Computed values

Task: estimate the r2SCAN+SOC result for ThMgIr2H6 [R-3m, rhombohedral].
Answer: magnitude of the valence-band spin splitting 0.00 meV, linear-in-k valence-band spin-splitting parameter 0.00 eV Å, CB spin splitting 0.00 meV and k-linear conduction-band spin-splitting coefficient 0.00 eV Å

Q: What does r2SCAN+SOC give for Ba3CeTh2P6 [C2/m, monoclinic]?
A: The magnitude of the valence-band spin splitting is 0.00 meV, the linear-in-k valence-band spin-splitting parameter is 0.00 eV Å, the CB spin splitting is 0.00 meV and the k-linear conduction-band spin-splitting coefficient is 0.00 eV Å.

Task: estimate the r2SCAN+SOC result for C14H12BrNO [P2_1, monoclinic].
Answer: magnitude of the valence-band spin splitting 0.00 meV and CB spin splitting 0.00 meV

Q: What does r2SCAN+SOC give for Rb2Y2SnO6 [C2/m]?
A: The magnitude of the valence-band spin splitting is 0.00 meV, the linear-in-k valence-band spin-splitting parameter is 0.00 eV Å, the CB spin splitting is 0.00 meV and the k-linear conduction-band spin-splitting coefficient is 0.00 eV Å.

Task: estimate the r2SCAN+SOC result for InSiS3 [C2/m, monoclinic].
Answer: magnitude of the valence-band spin splitting 0.00 meV, linear-in-k valence-band spin-splitting parameter 0.00 eV Å, CB spin splitting 0.00 meV and k-linear conduction-band spin-splitting coefficient 0.00 eV Å

Q: What does r2SCAN+SOC give for CaSi(PO4)2 [P-3, trigonal]?
A: The magnitude of the valence-band spin splitting is 0.00 meV, the linear-in-k valence-band spin-splitting parameter is 0.00 eV Å, the CB spin splitting is 0.00 meV and the k-linear conduction-band spin-splitting coefficient is 0.00 eV Å.

Q: What does r2SCAN+SOC give for PbSe2 [C2/m, monoclinic]?
A: The magnitude of the valence-band spin splitting is 0.00 meV, the linear-in-k valence-band spin-splitting parameter is 0.00 eV Å, the CB spin splitting is 0.00 meV and the k-linear conduction-band spin-splitting coefficient is 0.00 eV Å.

Task: estimate the r2SCAN+SOC result for KTlBaF6 [P-31c, trigonal].
Answer: magnitude of the valence-band spin splitting 0.00 meV, linear-in-k valence-band spin-splitting parameter 0.00 eV Å, CB spin splitting 0.00 meV and k-linear conduction-band spin-splitting coefficient 0.00 eV Å

Task: estimate the r2SCAN+SOC result for AuSiAs [R3m, rhombohedral].
Answer: magnitude of the valence-band spin splitting 0.00 meV and CB spin splitting 120 meV

Q: What does r2SCAN+SOC give for CoAsP [P2_1, monoclinic]?
A: The magnitude of the valence-band spin splitting is 37 meV and the CB spin splitting is 0.00 meV.

Q: What does r2SCAN+SOC give for C14H9BrN2 [P2_1, monoclinic]?
A: The magnitude of the valence-band spin splitting is 11 meV and the CB spin splitting is 0.00 meV.

Q: What does r2SCAN+SOC give for C10H20MgO12 [P-1, triclinic]?
A: The magnitude of the valence-band spin splitting is 0.00 meV, the linear-in-k valence-band spin-splitting parameter is 0.00 eV Å, the CB spin splitting is 0.00 meV and the k-linear conduction-band spin-splitting coefficient is 0.00 eV Å.